{"formula": "Ce-doped polar orthorhombic HfO2 (Pca2₁) with Ce on 12.5% of cation sites", "case": "(001) film, ε_xx = ε_yy = +2%, single SQS cell (Hf28Ce4O64)", "xc": "PBEsol", "remark": "not checked against measurements", "⟨ε^S⟩, static relative permittivity": 27.8, "κ along the surface normal of the film (static, fixed strain)": 28.3, "mean high-frequency relative permittivity": 5.51, "static dielectric constant for E ∥ a (long axis), clamped cell": 23.8, "b-axis static k value at fixed strain": 31.4, "clamped static relative permittivity along the polar axis c": 28.3}
{"formula": "SiC", "sg": "P63mc", "case": "interstitial H at the Si core of the basal 30° Shockley partial, 4H polytype, Burgers vector 1/3⟨1-100⟩, line along ⟨11-20⟩, glide plane (0001), core structure: glide set, with its core atoms paired along the line, one defect per 12.3 Å of line", "xc": "HSE06 on r2SCAN geometries", "remark": "the same calculation in r2SCAN missed its lab check in Si", "segregation energy to the dislocation with E_F at VBM + 0.72 eV, sign chosen so that positive means attraction [eV]": 1.43, "segregation energy to the dislocation with E_F at VBM + 2.96 eV, sign chosen so that positive means attraction [eV]": 0.28}
{"formula": "isolated neutral Ga–Ag diatomic system", "case": "most stable electronic state found, E = 0 for the dissociated atoms", "xc": "scalar-relativistic ωB97M-V", "remark": "not checked against measurements", "V(r = 2.2 Å) [eV]": -1.311}
{"formula": "gas-phase dissociative electron attachment e⁻ + SnMe(vinyl) → Sn(vinyl) + CH3⁻", "xc": "PBE0-D3(BJ)//ωB97X-D3(BJ)", "remark": "not checked against measurements", "0 K thermochemical threshold energy [eV]": 2.40}
{"formula": "dried amorphous SiO2, with strained, exposed Si and 1.4 free OH per nm²", "case": "reaction [C6H5N]H* + MoCl5 → [C6H5N]MoCl4* + HCl at a full inhibitor layer of aniline (bound by aniline → C6H6N* + H*; 1.4 per nm²), 1.45 nm² cell, gas at 10 Pa", "xc": "transition-state theory on rev-vdW-DF2//r2SCAN+rVV10", "remark": "not checked against measurements; one patch of a glass that a learned potential made; the slab has a lower form; with estimated vibrations", "log10 of the net turnover frequency in s⁻¹ at 250 °C, neglecting competing reactions": -7.3, "log10 of the net turnover frequency in s⁻¹ at 400 °C, neglecting competing reactions": -5.8, "log10 of the net turnover frequency in s⁻¹ at 550 °C, neglecting competing reactions": -4.8}
{"formula": "W(OH)Cl4 adsorbed on Si-terminated tetragonal WSi2(112)", "xc": "rev-vdW-DF2", "remark": "the surface itself rearranges; some starts fell apart, so it may be short-lived", "length of the O–H bond in the adsorbed state [angstrom]": 0.98}
{"formula": "RP-phase Ba4Zr3O10", "case": "I4/mmm space group, no applied stress, a ≤ b in the frame of the ideal RP cell", "xc": "r2SCAN+rVV10", "unit-cell dimension a [angstrom]": 4.193, "length of lattice vector b [angstrom]": 4.193, "length of lattice vector c [angstrom]": 30.173, "formula unit volume V_fu [Å^3]": 265.23}
{"formula": "CH3C(O)CCCH2* ⟶ CH3CCCCH2* + O* dissociation on the mixed Ru/Si-terminated (110) facet of RuSi (CsCl type)", "xc": "rev-vdW-DF2", "remark": "this method missed its lab check", "activation barrier relative to the adsorbed reactant [eV]": 1.15}
{"formula": "gaseous H2CS", "case": "name: thioformaldehyde", "xc": "ωB97M-V without VV10//ωB97X-D3(BJ)", "remark": "not checked against measurements", "rotationally averaged electronic polarisability in the static limit [Å^3]": 5.17}
{"formula": "amorphous InGaZnO4 of low density (4.75 g/cm³)", "case": "Ga atom (bonded to 4 O; 3.94 Å from the defect) at an O vacancy holding one H (charge +1; as H on metal; the missing O was bonded to 1 Ga and 2 Zn; nearest metals Ga at 1.8 Å, Zn at 2.1 Å, Zn at 2.8 Å, In at 3.1 Å and Ga at 3.7 Å)", "xc": "r²SCAN", "remark": "not checked against measurements; a learned potential made the glass; without the cell's charged background, about 0.2 eV higher per unit of positive charge; with the core hole its sign may differ", "initial-state chemical shift of the Ga 1s binding energy from its mean in the defect-free film [eV]": -0.41, "defect-induced initial-state shift in the Ga 1s binding energy of the same atom [eV]": 0.13}
{"formula": "alpha-Al2O3", "sg": "R-3c", "case": "Zn on Al's site, charge +1, spin 1, about C3 symmetry, nucleus: Al with 6 O at 1.84 to 1.99 Å, 1.99 Å from the atom with the most spin", "xc": "r2SCAN on HSE06 geometries", "remark": "the isotropic part lacks core polarization", "a_iso(²⁷Al) [MHz]": -7.12, "²⁷Al dipolar hyperfine coupling b (A_∥ = a_iso + 2b) [MHz]": 0.18}
{"formula": "wurtzite ZnO with Na on 8.33% of the cation sites and In on 8.33% of the cation sites", "case": "stress-free, one quasi-random Zn40Na4In4O48 cell", "xc": "r2SCAN+rVV10", "average Born dynamical charge of Zn transverse to the c axis [e]": 2.09, "Z*_33(Zn), mean, with axis 3 along c [e]": 2.11, "average Born dynamical charge of Na transverse to the c axis [e]": 1.01, "Z*_33(Na), mean, with axis 3 along c [e]": 1.09, "average Born dynamical charge of In transverse to the c axis [e]": 2.92, "Z*_33(In), mean, with axis 3 along c [e]": 3.00}
{"formula": "diamond cubic Si", "sg": "Fd-3m", "case": "Sn on Si's site next to interstitial C, charge +1, Cs symmetry, local vibrational mode: the highest of 2", "xc": "r²SCAN", "harmonic frequency [1/cm]": 988, "harmonic vibrational frequency (64-site supercell, single k-point) [1/cm]": 987, "harmonic frequency with ¹³C substituted for ¹²C at the defect C atom [1/cm]": 957}
{"formula": "molecule of H2 occupying an interstice in an amorphous oxide of In and Zn in the atomic ratio 1:2", "case": "mean over sites beside voids", "xc": "HISS", "remark": "a learned potential made the glass; not checked against measurements", "lowest elementary-step barrier from H2 to a metal-bound hydrogen atom and a hydroxyl group in the 0 charge state [eV]": 0.47, "lowest single-jump migration energy E_m of H2 (charge 0) [eV]": 1.15}
{"formula": "S-doped ZnO (P63mc, 2.78% of O sites substituted, 1.2×10²¹ cm⁻³)", "case": "periodically doped with neutral impurities, r2SCAN cell parameters from before doping, excluding SOC", "xc": "TASK on r2SCAN geometries", "remark": "not checked against measurements", "doped-to-undoped conduction band velocity ratio at the filling level for one electron per dopant, corrected for supercell band folding": 1, "spectral weight of the unfolded conduction band at the level corresponding to one electron per dopant [%]": 97, "sulfur admixture in the conduction band at the level reached if each dopant gave one electron [%]": 1.5, "host CB weight on the substitution site before doping (at E_F for one electron per dopant) [%]": 1.5}
{"formula": "GaSb (gallium antimonide)", "sg": "F-43m", "case": "1/6[11-2](111) slip, glide set, free-hole concentration of 2×10²⁰ cm⁻³", "xc": "HSE06 on r2SCAN geometries", "remark": "not checked against measurements; the cell has little or no gap", "unstable stacking-fault energy, relaxed only along the normal [mJ/m²]": 1077, "γ-surface energy at the full slip vector, atoms relaxed only perpendicular to the slip plane [mJ/m²]": 40.4}
{"formula": "Si–Si bond rupture in aqueous medium with NH2O⁻ as the etching species (silicon represented by the cluster Si(OH)3–SiH3)", "case": "extra explicit waters: 3, etchant: 1 M, mechanism: associative", "xc": "ωB97M-V/SMD//B3LYP-D4", "remark": "this method missed its lab check", "electronic energy change on forming the reactant complex from the isolated reactants [kJ mol⁻¹]": -94.7, "relative electronic energy of TS1 (Si–O bond forming, separated reactants = 0) [kJ mol⁻¹]": -67.1, "electronic energy ΔE of the first intermediate (an adduct) with the separated reactants as zero [kJ mol⁻¹]": -79.6, "electronic energy of TS2 (Si–Si bond cleavage) relative to separated reactants [kJ mol⁻¹]": -47.9, "electronic energy ΔE of intermediate 2 (after bond scission, with a new group bound to the centre) referenced to the free reactants [kJ mol⁻¹]": -86.9, "ΔE_el of the H-transfer transition state TS3 vs. separated reactants [kJ mol⁻¹]": -71.6}
{"formula": "LuCoGa5", "sg": "P4/mmm", "case": "r2SCAN lattice parameters and atomic positions", "xc": "PBEsol + Boltzmann transport with a constant mean free path", "remark": "the same calculation in r2SCAN missed its lab check; the mean Hall coefficient's sign depends on the scattering that is assumed", "weak-field ordinary Hall coefficient at 295 K with the magnetic field along the a axis [×10⁻¹⁰ m³/C]": 1.77, "ordinary part of the weak-field Hall coefficient at 295 K for H//c (R_H < 0 if electron-like) [×10⁻¹⁰ m³/C]": -2.32, "directionally averaged low-field Hall coefficient R_0 at T = 295 K [×10⁻¹⁰ m³/C]": 0.407}
{"formula": "Ru", "sg": "P63/mmc", "case": "free-standing 0.61 nm diameter [10-10] nanowire, 10 atoms per repeat, 300 K, current along the wire", "xc": "RPBE on rescaled r2SCAN geometries", "remark": "not checked against measurements; functionals differ widely on its moments", "ballistic conductance G_b [G₀]": 3.82, "area-normalized ballistic conductance [×10¹⁵ S/m²]": 1.01, "ballistic conductance per unit area relative to bulk": 0.727, "conductivity ratio σ/σ_bulk assuming equal, constant relaxation times": 0.273, "majority-spin fraction of the ballistic conductance [%]": 57}
{"formula": "Al (aluminum)", "sg": "Fm-3m", "case": "decohesion at a (111) layer of scandium atoms substituting for aluminum, 1 Sc per 4 primitive in-plane unit cells (planar density 3.63 × 10¹⁴ cm⁻²), electrically neutral cell, fracture plane between layers initially 2.30 Å apart", "xc": "r²SCAN", "unrelaxed separation energy at an opening displacement of 2.2 Å [J m⁻²]": 1.728, "unrelaxed W_sep at large separation [J m⁻²]": 1.934}
{"formula": "the reaction SiBr3CH3* → SiBr2CH3* + Br* on Si-terminated TaSi2(10-12)", "xc": "optB88-vdW//rev-vdW-DF2", "remark": "not checked against measurements", "reaction energy relative to isolated adsorbed species, without coadsorbate interactions [eV]": -0.95}
{"formula": "gaseous AlOCl", "case": "name: chlorooxoaluminium", "xc": "ωB97M-V//ωB97X-D3(BJ)", "remark": "not checked against measurements", "IP_vert [eV]": 10.12, "adiabatic ionization energy [eV]": 9.85, "electron affinity at the fixed neutral geometry [eV]": 0.93, "EA (adiabatic) [eV]": 1.62, "vertical photodetachment energy of the anion [eV]": 2.47}
{"formula": "Y2CoGa8", "sg": "P4/mmm", "case": "r2SCAN lattice parameters and atomic positions", "xc": "LAK", "ballistic conductance per unit area across the (001) plane [×10¹⁵ S/m²]": 0.299, "ballistic conductance per unit area across the (100) plane [×10¹⁵ S/m²]": 0.570, "ballistic conductance per unit area across the (110) plane [×10¹⁵ S/m²]": 0.595, "ballistic conductance per unit area across the (101) plane [×10¹⁵ S/m²]": 0.549, "ballistic conductance per unit area across the (111) plane [×10¹⁵ S/m²]": 0.579}
{"formula": "dissociative attachment process e + WCl3 → Cl + WCl2⁻ in the gas phase", "xc": "PBE0-D3(BJ)//ωB97X-D3(BJ)", "remark": "not checked against measurements; a ground state's spin is unsure", "0 K thermochemical threshold energy [eV]": 2.66}
{"formula": "reaction Rh(acac)(CO)* → Rh(acac)* + CO* on Rh(111)", "case": "acac: acetylacetonate", "xc": "harmonic transition-state theory on rev-vdW-DF2", "remark": "this method missed its lab check on barriers", "log10 k_fwd (s⁻¹) at 200 °C": 7.7, "log10 k_fwd (s⁻¹) at 300 °C": 8.7, "log10 k_fwd (s⁻¹) at 400 °C": 9.4, "log10 of the backward rate constant in site⁻¹ s⁻¹ at 300 °C and unit coverages": 12.1}
{"formula": "pristine TiN(100)", "case": "reaction PhPO3H2 → C6H6O3P* + H* (by O-H scission, with the H going to the surface's N; PhPO3H2 = phenylphosphonic acid), A = 1.16 nm², P = 10 Pa", "xc": "transition-state theory on optB88-vdW//r2SCAN+rVV10", "remark": "r2SCAN+rVV10 missed its lab check on sticking probabilities; an upper limit; no saddle was found", "log10 of the net turnover frequency in s⁻¹ at 150 °C, neglecting competing reactions": 4.3, "log10 of the net turnover frequency in s⁻¹ at 250 °C, neglecting competing reactions": 4.3, "log10 of the net turnover frequency in s⁻¹ at 350 °C, neglecting competing reactions": 4.2, "log10 of the net turnover frequency in s⁻¹ at 450 °C, neglecting competing reactions": 3.9}
{"formula": "amorphous Si3N4 with 4.3 NH2 and 4.3 NH per nm²", "case": "reaction CoCp(CO)2 → CoC7H5O2* (in which the surface's Si-N bond parts; CoCp(CO)2 = dicarbonyl(cyclopentadienyl)cobalt), 1.16 nm² cell, gas at 10 Pa", "xc": "transition-state theory on HSE06-D3(BJ)//r2SCAN+rVV10", "remark": "r2SCAN+rVV10 missed its lab check on sticking probabilities; its edge-sharing tetrahedra may be unusually reactive; one patch of a glass that a learned potential made; the slab has a lower form; with estimated vibrations", "log10 of the rate constant from the adsorbed state in s⁻¹ at 250 °C": -4.6}
{"formula": "Ta at the Σ11 symmetric tilt grain boundary of bcc Mo with boundary plane (113) and tilt axis [1-10]", "case": "solute on the roomiest Mo site, 0.99 nm² of boundary per solute atom", "xc": "r²SCAN", "remark": "this method missed its lab check", "dopant or impurity segregation energy, bulk Mo substitutional site as zero (negative if trapped) [eV]": -0.42}
{"formula": "a-InGaZnO (In:Ga:Zn = 2:1:1)", "case": "O atom (of those within 4 Å) whose 1s level changes most at an O vacancy holding two H (charge 0)", "xc": "HSE06 ΔSCF on r2SCAN geometries", "remark": "not checked against measurements; a learned potential made the glass; some sites include a lasting rearrangement of the glass", "mean O 1s binding energy of 6 sites minus that of all O atoms in the defect-free film [eV]": 0.09, "O 1s BE shift vs. the defect-free film's O mean (lowest of 6 sites) [eV]": -0.50, "highest of 6 site-resolved oxygen 1s binding-energy shifts, with the oxygen mean in the defect-free film taken as zero [eV]": 0.67, "O 1s ΔBE spread (1σ over 6 sites) [eV]": 0.41}
{"formula": "Y-substituted Al0.67Sc0.33N in the layered hexagonal phase, kept flat, with Y at 16.7% cation-site occupancy", "case": "fully relaxed Al24Sc16Y8N48 supercell, one special quasi-random structure", "xc": "r2SCAN+rVV10", "remark": "not checked against measurements", "relative energy (wurtzite phase = 0) [meV per formula unit]": 89.3}
{"formula": "amorphous Zn2SiO4", "case": "reaction Si-O + H2O → Si-OH + H-O of one molecule with one Si-O bond, at one 1.59 Å bond picked for a low product, with the attacked Si bonded to 4 O, and the leaving O to 1 Si and 1 Zn at an angle of 145° to the bond, in the product", "xc": "r2SCAN+rVV10", "remark": "a learned potential made the glass; other bonds change too; the molecule splits at another bond first", "distance of the departing oxygen atom from the attacked silicon atom [angstrom]": 3.62, "Si···O separation of the attacked centre and the guest molecule's O [angstrom]": 1.65, "distance d(O–H) between the molecule's O and the H being transferred [angstrom]": 3.15, "distance between the leaving O and the transferred H [angstrom]": 0.98}
{"formula": "an O vacancy near the interface of amorphous HfO2 on amorphous In3GaZn2O8", "case": "0.1 Å into the amorphous HfO2 from interface 2, at a site bonded to 2 Hf + 1 Zn", "xc": "HSE06", "remark": "one site in one model", "net spin magnetic moment in charge state +2 [μB]": 0.00, "shortest Zn-Hf internuclear distance across the vacancy with the defect in charge state +2 [angstrom]": 3.70}